Computed values

2H-WSe2 (space group P63/mmc), O on Se's site next to interstitial H, 2H polytype, at the measured lattice, charge 0, C3v symmetry, local vibrational mode: the 3rd highest of 4 / r²SCAN (remark: a nearby empty level may soften the modes too much) / isotope shift of the harmonic wavenumber (D in place of the defect's H) -11.8 cm-1 / harmonic H/D wavenumber ratio (D in place of the defect's H) 1.028 / isotope shift of the harmonic wavenumber (¹⁸O in place of ¹⁶O at the defect's O) -21.6 cm-1